Simulation summary

Q: What does GGA-PBEsol give for CsCo4P3 (P4/mmm)?
A: The average volume per atom is 15.9 Å3/atom.